Computed values

Zr4RuPt3Si4 (Pm) (+3% uniaxial strain along [010], other dimensions held) was studied in revPBE, where its D(E) averaged from about 0.4 eV below to about 0.4 eV above E_F equals 0.540 states/eV per atom.